Crystal	Space group	System	Theory	Remark	Result
Zn4Mg2S3Se3	Pm	substitutional Cl impurity at the Se site (Cl_Se) (site 3 of 3), on 1 of 6 sublattice sites	r²SCAN	-	substitution energy 1.41 eV
Zn2CuIrBa4	P-6m2	(11-20) surface, film thickness 8.9 Å	HSE06	-	calculated band gap 0.00 eV
Pb8ScZr7	Cm	-	PET-OMAD-S (machine-learned potential)	-	shear modulus (Hill average) 29.30 GPa; Young's modulus (Hill average) 79.00 GPa; highest zone-centre vibration of the computed cell 195.5 cm⁻¹; Poisson's ratio (Hill average) 0.348; longitudinal speed of sound in a polycrystal 3.521 km/s; transverse speed of sound in a polycrystal 1.700 km/s
MoV	Fd-3m	(110) surface, film thickness 17.2 Å	HSE06	doubtful: it includes the strain energy of another functional's geometry	surface energy 3.05 J/m2
NbWIr3Co3	Amm2	Ni substituting for Co (site 2 of 2), 1 in 12	r²SCAN	-	lattice constant a 4.317 Å; lattice constant b 5.415 Å; lattice constant c 9.206 Å; mean distance from the doped site to its 12 nearest neighbours 2.653 Å; change in volume per atom 0.076 %
Zn5Ni4Ir	P4/mmm	-	r²SCAN	doubtful: it includes the strain energy of another functional's geometry	energy of formation -0.24 eV/atom
Co2YLa	Amm2	neutral native Co interstitial (Co_i), cell size N_atoms = 28	PBEsol	-	largest shift of a host atom 0.447 Å
Al4Ga2InN7	R3m	substitutional S impurity at the N site (S_N) (site 5 of 7), on 1 of 21 sublattice sites	r2SCAN+D3(BJ)-ATM	-	calculated widest gap near the Fermi level 1.311 eV; calculated gap between filled and empty levels 0.000 eV
PtZr2Ge2	C2/m	-	vdW-DF3-opt2	-	energy of formation -0.90 eV/atom
Hf2CSb	P63/mmc	neutral C vacancy, 32-atom cell, from the pure elements	HSE06	doubtful: it includes the strain energy of another functional's geometry	defect formation energy 3.15 eV
zircon gadolinium orthovanadate	-	substitutional Si impurity at the O site (Si_O), doped with 4.17% silicon	HSE06	-	calculated gap between filled and empty levels 1.401 eV; net spin moment of the cell 44 μB; largest spin moment on one atom 6.953 μB
Al3TaLaSr3O12	Amm2	-	r2SCAN+SOC	-	density of states within about 0.4 eV of the Fermi level 0.429 states/eV per atom
KTaO3 (potassium metatantalate)	R-3	(10-11) surface, film thickness 13.6 Å	vdW-DF-C09	-	ionization energy 5.59 eV
Fe2PdNi	I4/mmm	(100) surface, 9.0 Å film	EAM (force field)	-	surface energy 1.68 J/m2
InRuZrSc	P4mm	substitutional Nb impurity at the Sc site (Nb_Sc), on 1 of 8 sublattice sites	PBEsol	-	substitution energy 1.54 eV
Y4Ag3Ga	R-3m	neutral Ag vacancy (site 1 of 2), 32-atom cell, from the pure elements	PBEsol	-	defect formation energy 1.46 eV